{"formula": "ilmenite NiTiO3", "sg": "R-3", "case": "(0001) surface, 9.0 Å film", "xc": "DFT-PBE", "remark": "not the ground state", "maximum site-projected spin moment [μ_B]": 1.484}
{"formula": "GdSb", "case": "thin (001)-oriented layer, ca. 9 Å thick, outermost gadolinium exchanged for yttrium", "xc": "DFT (LDA)", "maximum site-projected spin moment [μ_B]": 6.778}